First-principles data

CaIrAl4Si2 (P4/mmm, #123), applied [100]–[001] shear of +3.6% by GGA-PBEsol → calculated electronic band gap 0.00 eV
Fe3Ir13 (Amm2, #38) by HSE → calculated electronic band gap 0.00 eV
HgZn3SSe3 (Cm, #8), ε_biax = -1.2% in the (001) plane by GGA-PBEsol → calculated electronic band gap 0.52 eV
GaAl5P4As2 (Cm, #8) by HSE06@PBE → calculated electronic band gap 2.28 eV
Ti3Si4C7 (R3m), at 3 GPa by HSE → calculated electronic band gap 1.51 eV
RuWMoO8 (Cm), +0.75% biaxial strain in the (100) plane by GGA-PBEsol → calculated electronic band gap 0.00 eV
Cu2MnHfS4 (Fmm2, #42) by HISS → calculated electronic band gap 3.29 eV
C4H6 (C2/m, #12), ε_biax = -1.5% in the (001) plane by HISS → calculated electronic band gap 6.62 eV
ordered GeS0.4Se1.6 (C2/m, #12), using the Sn5S2Se8 cell parameters by HSE → calculated electronic band gap 0.64 eV
Lu5SbBi4 (I4/m, #87) by HSE → calculated electronic band gap 0.00 eV
CsBr3 (R-3m, #166) by WC (remark: doubtful: it relaxed to a cell whose proportions differ from the given one's by over 8%) → calculated electronic band gap 2.05 eV
β-Al2TiO5 (Cmcm, #63), +1% uniaxial strain parallel to [001] by HSE → calculated electronic band gap 4.74 eV
wolframite InTaO4 (P2/c, #13), ε_biax = +2% in the (010) plane by HSE → calculated electronic band gap 5.09 eV
UPtAs2 (P4/nmm, #129) by GGA-PBEsol → calculated electronic band gap 0.00 eV
HfMgTi2Sb2 (I4mm, #107), using the HfMgTi2Bi2 cell parameters by DFT-LDA → calculated electronic band gap 0.00 eV
PdHg2Zn2 (R-3m, #166) by GGA-PBEsol → calculated electronic band gap 0.00 eV
CaC2 (P-1), started as P-1 (form 1) by HSE06@PBE → calculated electronic band gap 2.71 eV
W2Pb2S5Se3 (P3m1, #156), using the W2Sn2S5Se3 cell parameters by HSE → calculated electronic band gap 0.00 eV
Na3SiH7 (P4/mbm) by GGA-PBEsol → calculated electronic band gap 2.19 eV
Ge2SSeTe2 (P2, #3) by HSE → calculated electronic band gap 1.10 eV
Pb8Se5STe2 (F222, #22) by GGA-PBEsol → calculated electronic band gap 0.00 eV
Hf4Zr2GaBi2 (Amm2, #38) by HISS → calculated electronic band gap 0.00 eV
SiI3F (Pnma, #62), under an applied pressure of 4.5 GPa by PBE0 → calculated electronic band gap 4.47 eV
ScInCS (P2/m, #10), +1% uniaxial strain parallel to [001] by HSE → calculated electronic band gap 0.00 eV
PbLa2Se3 (P-3m1) by DFT-LDA → calculated electronic band gap 0.00 eV
TiPtGe (P4/nmm, #129), ε_biax = +1.5% in the (001) plane by LDA (VWN) → calculated electronic band gap 0.00 eV
ordered NbSn1.5Ge0.5 (Fdd2, #43), +2.4% uniaxial strain parallel to [001] by BEEF-vdW → calculated electronic band gap 0.00 eV
Ru2As3N (Pm, #6) by HSE (remark: doubtful) → calculated electronic band gap 0.21 eV
Ba2GeO4 (Ama2, #40) by DD-RSH-CAM → calculated electronic band gap 6.81 eV
Cs2RbTl3I6 (C2/m, #12), ε_biax = -1.2% in the (001) plane by PBE0 → calculated electronic band gap 4.58 eV
TaSnSi6C4Ge4 (Amm2, #38) by DFT-LDA → calculated electronic band gap 0.00 eV
ordered CdS0.75Se0.25 (Pmm2, #25) by TASK → calculated electronic band gap 0.93 eV